Simulation summary

Calculations on PbGdF5 (space group C2/c) with r²SCAN yield a mean Bader charge on lead atoms of 1.65 e, a mean Bader charge on gadolinium atoms of 2.35 e and a mean Bader charge on fluorine atoms of -0.80 e.
With r²SCAN, we obtain for Ba2BrO3Tl (space group P4/nmm) a mean Bader charge on thallium atoms of 1.48 e, a mean Bader charge on barium atoms of 1.56 e, a mean Bader charge on bromine atoms of -0.76 e and a mean Bader charge on oxygen atoms of -1.28 e.
Calculations on K2Ge(IO3)6 (space group R-3) with r²SCAN yield a mean Bader charge on potassium atoms of 0.90 e, a mean Bader charge on germanium atoms of 2.59 e, a mean Bader charge on iodine atoms of 2.71 e and a mean Bader charge on oxygen atoms of -1.15 e.
Calculations on Gd5Pb3 (space group P63/mcm) with r²SCAN yield a mean Bader charge on gadolinium atoms of 1.24 e and a mean Bader charge on lead atoms of -2.06 e.
With r2SCAN+rVV10, we obtain for LuMnRbTe3 (space group Cmcm) a mean Bader charge on rubidium atoms of 0.80 e, a mean Bader charge on lutetium atoms of 1.81 e, a mean Bader charge on manganese atoms of 0.88 e and a mean Bader charge on tellurium atoms of -1.16 e.
With r2SCAN+rVV10, we obtain for C14H22Cd2N6O12 (space group P-1) a mean Bader charge on cadmium atoms of 1.40 e, a mean Bader charge on carbon atoms of 0.56 e, a mean Bader charge on oxygen atoms of -0.92 e, a mean Bader charge on nitrogen atoms of -0.60 e and a mean Bader charge on hydrogen atoms of 0.18 e.
With r²SCAN, we obtain for La2ScSn (space group P4/mmm) a mean Bader charge on lanthanum atoms of 0.56 e, a mean Bader charge on scandium atoms of 0.84 e and a mean Bader charge on tin atoms of -1.97 e.
With r²SCAN, we obtain for barium tetrafluoroborate (Ba(BF4)2) (space group C2/m) a mean Bader charge on barium atoms of 1.82 e, a mean Bader charge on boron atoms of 2.52 e and a mean Bader charge on fluorine atoms of -0.86 e.
With r²SCAN, we obtain for ScZrPtZn (space group Pmmm) a mean Bader charge on scandium atoms of 1.57 e, a mean Bader charge on zirconium atoms of 1.52 e, a mean Bader charge on platinum atoms of -2.15 e and a mean Bader charge on zinc atoms of -0.93 e.
Calculations on PbSe8V4 (space group C2/m) with r²SCAN yield a mean Bader charge on lead atoms of 1.02 e, a mean Bader charge on vanadium atoms of 1.40 e and a mean Bader charge on selenium atoms of -0.83 e.
With r²SCAN, we obtain for Ga10La2Pt (space group I4/mmm) a mean Bader charge on lanthanum atoms of 1.48 e, a mean Bader charge on platinum atoms of -1.40 e and a mean Bader charge on gallium atoms of -0.16 e.
With r²SCAN, we obtain for Ga4IrRh3Y2 (space group P-4m2) a mean Bader charge on yttrium atoms of 1.83 e, a mean Bader charge on rhodium atoms of -1.13 e, a mean Bader charge on iridium atoms of -1.31 e and a mean Bader charge on gallium atoms of 0.26 e.
Calculations on PdSe3Te4Y8 (space group R-3m) with r2SCAN+rVV10 yield a mean Bader charge on yttrium atoms of 1.68 e, a mean Bader charge on palladium atoms of -2.56 e, a mean Bader charge on tellurium atoms of -1.48 e and a mean Bader charge on selenium atoms of -1.66 e.
With r²SCAN, we obtain for YSc4In15 (space group P4/mmm) a mean Bader charge on yttrium atoms of 1.45 e, a mean Bader charge on scandium atoms of 1.38 e and a mean Bader charge on indium atoms of -0.46 e.
With r²SCAN, we obtain for Ba3MoO9Y2 (space group C2/c) a mean Bader charge on barium atoms of 1.58 e, a mean Bader charge on yttrium atoms of 2.18 e, a mean Bader charge on molybdenum atoms of 2.87 e and a mean Bader charge on oxygen atoms of -1.33 e.
Calculations on Al3Ca3Ga2 (space group P6_3/mmc) with r²SCAN yield a mean Bader charge on calcium atoms of 1.31 e, a mean Bader charge on gallium atoms of -1.86 e and a mean Bader charge on aluminum atoms of -0.07 e.